First-principles data

When tetragonal Ag2 Al2 Cu2 Mn1 Zn1 in P4/mmm (SL with (m, n) = (2, 2)) is calculated with PBEsol, the volume is 14.0 Å³/atom.

When CsBrCl2 in R-3m is calculated with r2SCAN, the volume is 33.5 Å³/atom.